formula; space group; functional; calculated band gap with SOC [eV]
actinium zinc iodide (AcZnI); No. 164; r2SCAN+rVV10; 0.00
Li3CmS3; No. 148; DFT (r2SCAN); 2.83
Sc-Mn-Ir compound Sc6MnIr5; No. 65; DFT (r2SCAN); 0.00
calcium nickel platinum boride (Ca3Ni6PtB2); No. 166; DFT (r2SCAN); 0.00
Nb3Pt4Al2; C2/m; DFT (r2SCAN); 0.00
Mg-In-Sn compound Mg3In2Sn2; No. 12; DFT (r2SCAN); 0.00
K6Au2HgO; C2/m; hybrid DFT (HSE06); 0.00
nickel iron telluride (Ni2FeTe2); No. 11; DFT (r2SCAN); 0.00
La-Pt-Ag compound La7Pt5Ag; No. 63; DFT (r2SCAN); 0.00
platinum gallium antimonide (PtGaSb); No. 216; hybrid DFT (HSE06); 0.00
AlGeTe3; No. 36; r2SCAN+rVV10; 0.00
Cr-Fe-Pt compound CrFe3Pt12; No. 123; DFT (r2SCAN); 0.00
Pt-Ga compound PtGa5; No. 140; DFT (r2SCAN); 0.00
Ta2Fe5AlB2; P4/mbm; DFT (r2SCAN); 0.00
yttrium actinium copper germanide (YAcCu2Ge2); No. 164; DFT (r2SCAN); 0.00
ordered In0.5Ga2.5As2; No. 160; hybrid DFT (HSE06); 0.00
Y5GeTe4; No. 87; r2SCAN+rVV10; 0.00
Cr-Pt-Sn compound CrPt9Sn2; No. 123; DFT (r2SCAN); 0.00
Co-Ga-Sn compound CoGaSn; No. 139; DFT (r2SCAN); 0.00
Pd-Pt-In compound Pd2Pt3In2; No. 12; DFT (r2SCAN); 0.00
Fe-Rh-Ir compound Fe2Rh4Ir3; No. 12; DFT (r2SCAN); 0.00
Pt-Ag-Sn compound Pt6AgSn; No. 123; DFT (r2SCAN); 0.00
Mo-Rh-Ir compound MoRhIr4; No. 65; DFT (r2SCAN); 0.00
FeRh5Ir6; Immm; DFT (r2SCAN); 0.00
Sr-In-Sn compound SrIn7Sn4; No. 2; DFT (r2SCAN); 0.00
La-Mg-Ir compound LaMgIr4; No. 216; DFT (r2SCAN); 0.00
InSbTe3; No. 11; hybrid DFT (HSE06); 0.00
MnAgAu6; Amm2; DFT (r2SCAN); 0.00
lanthanum europium telluride (LaEuTe4); No. 99; r2SCAN+rVV10; 0.00
Sc-Pd-Pt compound Sc5Pd2Pt; No. 140; DFT (r2SCAN); 0.00
rubidium lead protactinium sulfide (Rb2Pb2PaS6); No. 12; r2SCAN+rVV10; 0.00
NaCmTe2; R-3m; r2SCAN+rVV10; 1.31